Calculated properties

MGGAC run on Al2S2Se (space group C2/m), sheet, 1 layer (remark: doubtful) finished: CBM depth below vacuum = 3.0 eV
PBEsol run on SrY4In5 (space group P4/mmm), (110) surface, 5.3 Å film finished: work function = 3.4 eV
SCAN0 run on lithium lanthanum iron oxide LiLa₂FeO₆ (space group R3̄, #148), substitutional In on the Fe site (InFe), 1 in 4 (remark: not the ground state) finished: calculated energy separation between the highest filled and lowest empty states = 1.542 eV, net spin magnetisation per cell = 11 μB, max. atomic spin moment m_s = 2.919 μB
MACE-MPA-0 (machine-learned potential) run on Al₄In₂AsSb₅ (space group P1, #1), neutral Al vacancy (VAl) (site 1 of 4), 24-atom cell, from the pure elements finished: formation energy E_f = 1.7 eV
HSE06 run on ZnO (zinc monoxide) (space group R3m, #160), (112̄0) facet, 8.1 Å film finished: valence band maximum below the vacuum level = 6.8 eV; vs expt.: ZnO (P63mc): ionisation energy = 7.7 eV (hole-blocking layer, quoted as HOMO level)
HSE06 run on ThSi2-type YSi2 (space group I41/amd), Pt substituting for Si, 1 in 20 finished: DOS near E_F (about ±0.4 eV) = 0.339 states/eV per atom
HSE06 run on La3Cu (space group Pnma), (100) surface, 7.0 Å film (remark: doubtful: it includes the strain energy of another functional's geometry) finished: E_surf = 0.8 J/m^2
optPBE-vdW run on hafnium platinum sulfide Hf₃PtS₈, neutral Pt-on-Hf antisite (PtHf) (site 1 of 2) in a sheet, 36-atom cell, from the pure elements (remark: doubtful: it includes the strain energy of another functional's geometry) finished: formation energy E_f = 4.0 eV
HSE06 run on CdHg6ZnSe8 (space group P-42m), neutral Hg-on-Se antisite (next to 3 Hg and 1 Zn), 32-atom cell, from the pure elements (remark: doubtful: it includes the strain energy of another functional's geometry) finished: formation energy E_f = 2.2 eV
PBEsol run on copper aluminum gallium telluride Cu₃AlGa₂Te₆ (space group P31m, #157) finished: cell volume per atom = 27 A^3/atom
optB88-vdW run on thallium mercury tin telluride Tl₂HgSnTe₄ (space group I4̄2m, #121), (100) facet, 16.8 Å film finished: valence band maximum below the vacuum level = 5.3 eV
PBEsol run on magnesium cadmium mercury sulfide MgCd₂Hg₂S₅ (space group Imm2, #44), neutral Hg vacancy (VHg) (site 2 of 2), 30-atom cell, from the pure elements (remark: doubtful) finished: formation energy E_f = 2.9 eV
WC run on BaPd5Ga2 (space group Immm), (010) surface, 10.6 Å film (remark: doubtful) finished: DOS near E_F (about ±0.2 eV) = 0.351 states/eV per atom
r2SCAN run on ThCl4 (space group I41/a), (001) surface, 12.8 Å film finished: CBM depth below vacuum = 4.5 eV
optB88-vdW run on strontium scandium copper telluride SrScCuTe₃ (space group P2₁/m, #11), (010) facet, 8.4 Å film (remark: doubtful: it includes the strain energy of another functional's geometry) finished: E_surf = 0.7 J/m^2
PBEsol run on Ti-Nb-Ru compound Ti₅NbRu₆ (space group Immm, #71), (001) facet, 19.5 Å film finished: work function = 4.5 eV
PBEsol run on Sc-Zr-Ru-Fe compound ScZrRuFe (space group F4̄3m, #216), (110) facet, 6.7 Å film finished: E_surf = 2.2 J/m^2
HISS run on Mn-Fe-Pt-Ni compound Mn₄Fe₂PtNi₃ (space group P4mm, #99) (remark: doubtful: the run may have ended in a false, metastable or unconverged electronic or spin state) finished: DOS near E_F (about ±0.2 eV) = 0.172 states/eV per atom, spin polarisation near the Fermi level = 34.45 %
PBEsol run on BaLa2Co (space group R3m), (11-20) surface, 6.1 Å film finished: DOS near E_F (about ±0.2 eV) = 1.217 states/eV per atom
HSE06 run on Hf-Nb-Fe compound Hf₅NbFe₄ (space group P4/mmm, #123), (101) facet, 12.2 Å film finished: work function = 3.8 eV
PET-MAD-S 1.6 (machine-learned potential) run on Zr-Au-Ag compound Zr₄AuAg (space group P4/mmm, #123) finished: cell volume per atom = 21 A^3/atom
r2SCAN run on molybdenum ruthenium cobalt silicide MoRuCoSi₃ (space group R3m, #160), substitutional W on the Mo site (WMo) (4-fold site), 1 in 6 finished: lattice parameter along the a axis = 3.892 Å, unit-cell parameter c = 39.78 Å, avg. dopant–NN distance (4 neighbors) = 2.419 Å, change in average atomic volume = 0.128 %
PBEsol run on HfCoSi2 (space group Cmcm), (100) surface, 9.3 Å film finished: work function = 4.6 eV
N12 run on Mg-Y-In compound MgY₄In₃ (space group I4/mmm, #139) finished: DOS near E_F (about ±0.2 eV) = 0.659 states/eV per atom